Simulation summary

monoclinic HfO2 in P21/c, Sn on Hf's site next to interstitial N, charge +2, spin 1/2, about C1 symmetry, nucleus: Hf with 7 O at 2.06 to 2.27 Å and 1 N at 2.38 Å, 2.38 Å from the atom with the most spin | r2SCAN on HSE06 geometries (remark: the isotropic part lacks core polarization) | isotropic component of the ¹⁷⁷Hf hyperfine tensor -9.54 MHz | ¹⁷⁷Hf anisotropic hyperfine parameter b (A∥ = a + 2b) -0.76 MHz
HZO in No. 7, complex formed by Ta incorporated on the Hf sublattice and Y incorporated on the Zr sublattice, polar orthorhombic phase, Hf and Zr in alternate (001) planes, charge -1, spin 1/2, about C1 symmetry, nucleus: Hf with 7 O at 2.05 to 2.28 Å, 3.79 Å from the atom with the most spin | hybrid DFT (HSE06) (remark: hardly checked against measurements for such a metal; the isotropic part lacks core polarization) | isotropic component of the ¹⁷⁷Hf hyperfine tensor 3.23 MHz | ¹⁷⁷Hf anisotropic hyperfine parameter b (A∥ = a + 2b) 0.40 MHz